At the DD-RSH-CAM level, a N interstitial defect in zinc-blende ZnTe (remark: a lower state may be missing; this method missed its lab check on levels) shows a FWHM at room temperature of the luminescence from hole capture by a centre of charge -1 of 0.42 eV.
According to r²SCAN, a Ga atom (bonded to 4 O; 2.72 Å from the defect) at interstitial H (charge +1; as a hydroxyl; nearest metals Ga at 2.3 Å, Zn at 2.4 Å, Ga at 2.7 Å, Zn at 2.9 Å and Ga at 3.6 Å) in amorphous indium gallium zinc oxide with an atomic ratio of In:Ga:Zn = 1:1:2 (remark: such values missed their lab check; a learned potential made the glass) has a ⁷¹Ga QCC (C_Q) of -16.4 MHz and an EFG tensor asymmetry of 0.52.